Calculations on Ruddlesden-Popper strontium orthostannate (I4/mmm) (at a pressure of 3 GPa) with HSE06 yield a threshold energy for strong absorption (10 per micrometer) of 6.120 eV, a reflectance at 589 nm of 8.596 %, a n(589 nm) of 1.830, an Im(ñ) at 589 nm of 0.000, a n(193 nm) of 2.208 and an Im(ñ) at 193 nm of 0.209.
With r2SCAN, we obtain for molybdenum trioxide-II (P2₁/m) ([100]–[010] shear strain: +3%) a threshold energy for strong absorption (10 per micrometer) of 3.371 eV, a reflectance at 589 nm of 20.53 %, a n(589 nm) of 2.657, an Im(ñ) at 589 nm of 0.000, a n(193 nm) of 1.604 and an Im(ñ) at 193 nm of 1.304. As measured, unstrained MoO3 (Pnma) has a refractive index of 2.3.
Calculations on Ag₂CdSiS₂Se₂ (C2) ((001) plane strained biaxially by +1.6%) with HSE06 yield a threshold energy for strong absorption (10 per micrometer) of 3.393 eV, a reflectance at 589 nm of 19.66 %, a n(589 nm) of 2.587, an Im(ñ) at 589 nm of 0.114, a n(193 nm) of 2.110 and an Im(ñ) at 193 nm of 1.431.
With r2SCAN, we obtain for Mg₅S₄Te (I4̄) a threshold energy for strong absorption (10 per micrometer) of 4.417 eV, a reflectance at 589 nm of 13.73 %, a n(589 nm) of 2.178, an Im(ñ) at 589 nm of 0.000, a n(193 nm) of 2.430 and an Im(ñ) at 193 nm of 1.705.
Calculations on Sr₃MoO₆ (C2/m) with CAM-B3LYP yield a threshold energy for strong absorption (10 per micrometer) of 7.253 eV, a reflectance at 589 nm of 9.112 %, a n(589 nm) of 1.865, an Im(ñ) at 589 nm of 0.000, a n(193 nm) of 2.243 and an Im(ñ) at 193 nm of 0.000.
Calculations on silicon tetrachloride (SiCl₄) (C2/c) with DD-r2SCANH yield a threshold energy for strong absorption (10 per micrometer) of 10.16 eV, a reflectance at 589 nm of 4.876 %, a n(589 nm) of 1.567, an Im(ñ) at 589 nm of 0.000, a n(193 nm) of 1.673 and an Im(ñ) at 193 nm of 0.000.
With HSE06, we obtain for Zn₈S₅Se₂Te (P3m1) a threshold energy for strong absorption (10 per micrometer) of 3.931 eV, a reflectance at 589 nm of 18.74 %, a n(589 nm) of 2.526, an Im(ñ) at 589 nm of 0.009, a n(193 nm) of 3.068 and an Im(ñ) at 193 nm of 1.849.
Calculations on NaYSSe (R3m) ([0001]–[11̄00] shear strain: +1.5%) with r2SCAN yield a threshold energy for strong absorption (10 per micrometer) of 3.328 eV, a reflectance at 589 nm of 18.67 %, a n(589 nm) of 2.522, an Im(ñ) at 589 nm of 0.000, a n(193 nm) of 2.258 and an Im(ñ) at 193 nm of 1.709.
Calculations on Sr2CrTaO6 (P4/mcc) with PBEsol (remark: not the ground state) yield a threshold energy for strong absorption (10 per micrometer) of 2.219 eV, a reflectance at 589 nm of 25.11 %, a n(589 nm) of 2.990, an Im(ñ) at 589 nm of 0.224, a n(193 nm) of 1.769 and an Im(ñ) at 193 nm of 1.231.
With B3PW91, we obtain for Zn₃S₂Se (P6₃mc) (at a pressure of 2 GPa) a threshold energy for strong absorption (10 per micrometer) of 4.738 eV, a reflectance at 589 nm of 16.60 %, a n(589 nm) of 2.375, an Im(ñ) at 589 nm of 0.000, a n(193 nm) of 3.086 and an Im(ñ) at 193 nm of 1.402.
With PBEsol, we obtain for kappa-alumina a threshold energy for strong absorption (10 per micrometer) of 6.425 eV, a reflectance at 589 nm of 8.467 %, a n(589 nm) of 1.821, an Im(ñ) at 589 nm of 0.000, a n(193 nm) of 2.101 and an Im(ñ) at 193 nm of 0.152. In experiments on Al2O3 (phase not stated), the refractive index is 1.76 (at 760 nm).
With sX-LDA, we obtain for MgCdPb₂O₄ (Pmm2) (in the MgCdSn₂O₄ lattice) a threshold energy for strong absorption (10 per micrometer) of 1.825 eV, a reflectance at 589 nm of 26.90 %, a n(589 nm) of 2.923, an Im(ñ) at 589 nm of 0.778, a n(193 nm) of 1.544 and an Im(ñ) at 193 nm of 1.127.
Calculations on Al₇N₃Sb₂As₂ (P1) with PBEsol yield a threshold energy for strong absorption (10 per micrometer) of 1.504 eV, a reflectance at 589 nm of 41.62 %, a n(589 nm) of 4.297, an Im(ñ) at 589 nm of 1.177, a n(193 nm) of 1.552 and an Im(ñ) at 193 nm of 2.279.
With TASK, we obtain for silica (SiO₂) (P6₃22) a threshold energy for strong absorption (10 per micrometer) of 10.84 eV, a reflectance at 589 nm of 2.381 %, a n(589 nm) of 1.365, an Im(ñ) at 589 nm of 0.000, a n(193 nm) of 1.420 and an Im(ñ) at 193 nm of 0.000. Measurements on SiO2 (tridymite) find a refractive index of 1.47 (average).
Calculations on Nb₂S₅ (Pnma) with r2SCAN yield a threshold energy for strong absorption (10 per micrometer) of 1.684 eV, a reflectance at 589 nm of 44.98 %, a n(589 nm) of 4.296, an Im(ñ) at 589 nm of 1.785, a n(193 nm) of 1.623 and an Im(ñ) at 193 nm of 1.733.
Calculations on Ag3AlGa2S6 (P31c) with HSE06 yield a threshold energy for strong absorption (10 per micrometer) of 3.123 eV, a reflectance at 589 nm of 23.20 %, a n(589 nm) of 2.858, an Im(ñ) at 589 nm of 0.000, a n(193 nm) of 2.552 and an Im(ñ) at 193 nm of 1.677.
With PBEsol, we obtain for aluminum tetraoxycarbide (Al₄CO₄) (Cmc2₁) (+1% uniaxial strain parallel to [100]) a threshold energy for strong absorption (10 per micrometer) of 5.018 eV, a reflectance at 589 nm of 9.999 %, a n(589 nm) of 1.925, an Im(ñ) at 589 nm of 0.000, a n(193 nm) of 2.349 and an Im(ñ) at 193 nm of 0.804. In the lab, unstrained Al4CO4 (orthorhombic) shows a refractive index of 2.01 (at 589 nm, greatest principal value).
With HSE06, we obtain for Rb₂AgBiF₆ (Fm3̄m) a threshold energy for strong absorption (10 per micrometer) of 4.897 eV, a reflectance at 589 nm of 4.684 %, a n(589 nm) of 1.552, an Im(ñ) at 589 nm of 0.000, a n(193 nm) of 1.559 and an Im(ñ) at 193 nm of 0.668.
With r2SCAN, we obtain for tetragonal strontium stannate (I4/mcm) a threshold energy for strong absorption (10 per micrometer) of 4.137 eV, a reflectance at 589 nm of 11.40 %, a n(589 nm) of 2.019, an Im(ñ) at 589 nm of 0.000, a n(193 nm) of 2.288 and an Im(ñ) at 193 nm of 0.325.
With TASK, we obtain for Mg₂Lu₂O₅ (P6₃/mmc) a threshold energy for strong absorption (10 per micrometer) of 6.121 eV, a reflectance at 589 nm of 7.182 %, a n(589 nm) of 1.732, an Im(ñ) at 589 nm of 0.000, a n(193 nm) of 2.064 and an Im(ñ) at 193 nm of 0.207.
Calculations on lead sulfide (PbS) (Cmcm) with LDA yield a threshold energy for strong absorption (10 per micrometer) of 1.572 eV, a reflectance at 589 nm of 47.37 %, a n(589 nm) of 5.034, a n(193 nm) of 0.859 and an Im(ñ) at 193 nm of 1.914. When PbS (rock salt, Fm-3m) is measured, the refractive index is 4.1 (300 K).
With PBEsol, we obtain for As2SeO6 (Ccce) a threshold energy for strong absorption (10 per micrometer) of 2.558 eV, a reflectance at 589 nm of 27.19 %, a n(589 nm) of 3.179, an Im(ñ) at 589 nm of 0.028, a n(193 nm) of 1.670 and an Im(ñ) at 193 nm of 1.828.
Calculations on Mg₂PN₃ (Cmc2₁) (+1.5% uniaxial strain parallel to [001]) with PBEsol yield a threshold energy for strong absorption (10 per micrometer) of 4.921 eV, a reflectance at 589 nm of 13.65 %, a n(589 nm) of 2.172, an Im(ñ) at 589 nm of 0.000, a n(193 nm) of 2.554 and an Im(ñ) at 193 nm of 0.953.
Calculations on beta-tin monosulfide (Cmcm) (-1.6% uniaxial strain parallel to [010]) with LDA yield a threshold energy for strong absorption (10 per micrometer) of 1.205 eV, a reflectance at 589 nm of 57.21 %, a n(589 nm) of 5.285, an Im(ñ) at 589 nm of 3.147, a n(193 nm) of 1.035 and an Im(ñ) at 193 nm of 2.056. Experimentally, unstrained SnS (orthorhombic) has a refractive index of 3.6 (single crystal, infrared, extrapolated to zero wavelength, excluding lattice and free-carrier parts, infrared reflection).